Calculated properties

At the MACE-MPA-0 (machine-learned potential) level, the (10-10) surface plane of CaBi intermetallic [P63/mmc, hexagonal] (8.4 Å film) shows a surface energy of 0.49 J/m^2.
According to PET-OMat-S (machine-learned potential), the (10-10) surface plane of HfNiAl intermetallic [P-62m, hexagonal] (17.7 Å film) has a surface energy of 2.09 J/m^2.
At the HSE06 level, the (100) surface plane of RhPd3 intermetallic [I4/mmm, tetragonal] (3.9 Å film) (remark: doubtful: it includes the strain energy of another functional's geometry) shows a surface energy of 1.68 J/m^2.
According to HSE12, the (100) surface plane of Zr2PdAl2 intermetallic [P4/mbm, tetragonal] (19.4 Å film) (remark: doubtful: it includes the strain energy of another functional's geometry) has a surface energy of 2.06 J/m^2.
According to r2SCAN+SOC, the (10-11) surface plane of Pt2Sn3 intermetallic [R-3c, rhombohedral] (11.1 Å film) (remark: doubtful: it includes the strain energy of another functional's geometry) has a surface energy of 1.06 J/m^2.
At the SOGGA level, the (11-20) surface plane of hafnium titanium arsenide (Hf3TiAs4) [P3m1, trigonal] (9.3 Å film) (remark: doubtful: it includes the strain energy of another functional's geometry) shows a surface energy of 1.76 J/m^2.
According to PBEsol, the (110) surface plane of magnesium zinc nitride (Mg2ZnN2) [I4/mmm, tetragonal] (13.3 Å film) has a surface energy of 0.72 J/m^2.
According to r2SCAN+D3(BJ), the (10-10) surface plane of Mg3Y3Rh2Zn intermetallic [P-62m, hexagonal] (12.8 Å film) has a surface energy of 1.47 J/m^2.
At the BLYP level, the (100) surface plane of scandium rhodium silicide (ScRh2Si2) [I4/mmm, tetragonal] (7.9 Å film) (remark: doubtful: it includes the strain energy of another functional's geometry) shows a surface energy of 1.40 J/m^2.
At the r2SCAN+SOC level, the (101) surface plane of scandium arsenide (Sc2As) [P4/nmm, tetragonal] (13.9 Å film) (remark: doubtful: it includes the strain energy of another functional's geometry) shows a surface energy of 1.66 J/m^2.
According to PBEsol, the (100) surface of YPd2Ga [Pnma] (10.9 Å film) has a surface energy of 1.68 J/m^2.
At the PBEsol+D3(BJ) level, the Al4PAs2Sb(100) surface [I-42m, tetragonal] (5.7 Å film) (remark: doubtful: it includes the strain energy of another functional's geometry) shows a surface energy of 0.71 J/m^2.
According to r²SCAN, the (100) surface plane of La2Rh2In3 intermetallic [C2/m, monoclinic] (14.1 Å film) has a surface energy of 0.96 J/m^2.
At the r²SCAN level, the (110) surface plane of BaSr intermetallic [Fd-3m, cubic] (10.1 Å film) shows a surface energy of 0.34 J/m^2.
At the PBEsol level, the (311) surface plane of purple gold (AuAl2) (12.7 Å film) shows a surface energy of 1.64 J/m^2.
According to N12, the (100) surface plane of Ca2Ir2Al3 intermetallic [C2/m, monoclinic] (9.4 Å film) (remark: doubtful: it includes the strain energy of another functional's geometry) has a surface energy of 1.44 J/m^2.
According to HSE06, the (100) surface of Se [Cmcm] (12.4 Å film) (remark: doubtful: it includes the strain energy of another functional's geometry) has a surface energy of -0.05 J/m^2. As measured, Se (P3121) has a mean surface energy of 0.291 J/m² (sessile drop).
At the rMS-RPBEl level, the (100) surface plane of Mg2GaAl2 intermetallic [P2/m, monoclinic] (13.0 Å film) (remark: doubtful: it includes the strain energy of another functional's geometry) shows a surface energy of 0.82 J/m^2.
At the r2SCAN+rVV10 level, the (100) surface of Sr2ZnPAs [P21/m] (14.1 Å film) shows a surface energy of 0.52 J/m^2.
At the HSE06 level, the (100) surface of Ga2Sn2Bi [P4/mbm] (4.3 Å film) (remark: doubtful: it includes the strain energy of another functional's geometry) shows a surface energy of 0.39 J/m^2.
At the PBEsol level, the (110) surface plane of RhPtNiGa intermetallic [F-43m, cubic] (6.3 Å film) shows a surface energy of 1.84 J/m^2.
At the PBEsol level, the (100) surface plane of potassium sodium scandium fluoride (K2NaScF6) [I4/m, tetragonal] (11.9 Å film) shows a surface energy of 0.58 J/m^2.
At the HSE06 level, the (100) surface plane of barium lanthanum oxide (Ba3LaO4) [I4/mmm, tetragonal] (13.4 Å film) (remark: doubtful: it includes the strain energy of another functional's geometry) shows a surface energy of 0.29 J/m^2.
At the MACE-MPA-0+D3(BJ) (machine-learned potential) level, the (001) surface of EuH2 [Pnma] (10.4 Å film) shows a surface energy of 0.94 J/m^2.
At the r²SCAN level, the (010) surface plane of AgGa4Al3 intermetallic [C2/m, monoclinic] (5.8 Å film) (remark: doubtful: the cells may differ in a second way, such as a distortion that only some of them made, so their differences needn't come from the stated change) shows a surface energy of 0.65 J/m^2.
At the HSE06 level, the (0001) surface plane of PtAg intermetallic [R-3m, rhombohedral] (9.4 Å film) (remark: doubtful: it includes the strain energy of another functional's geometry) shows a surface energy of 0.90 J/m^2.
According to EAM (force field), the (110) surface plane of MgAg2Cu intermetallic [Fm-3m, cubic] (8.9 Å film) has a surface energy of 0.71 J/m^2.
At the GAM level, the (11-20) surface of Sr2CN2F2 [P-3m1] (4.0 Å film) (remark: doubtful: it includes the strain energy of another functional's geometry) shows a surface energy of 0.50 J/m^2.
At the HSEsol level, the LiSbS(010) surface [P21/m, monoclinic] (10.9 Å film) (remark: doubtful: it includes the strain energy of another functional's geometry) shows a surface energy of 0.55 J/m^2.
At the PET-OMAD-S (machine-learned potential) level, the (11-20) surface plane of SrMgAuAg intermetallic [R3m, rhombohedral] (9.4 Å film) shows a surface energy of 0.74 J/m^2.
At the HSE06 level, the (100) surface plane of Ti2Ru intermetallic [I4/mmm, tetragonal] (7.6 Å film) (remark: doubtful: it includes the strain energy of another functional's geometry) shows a surface energy of 2.64 J/m^2.
According to r2SCAN+SOC, the (11-20) surface of AcTlSe2 [R-3m] (6.8 Å film) (remark: doubtful: it includes the strain energy of another functional's geometry) has a surface energy of 0.69 J/m^2.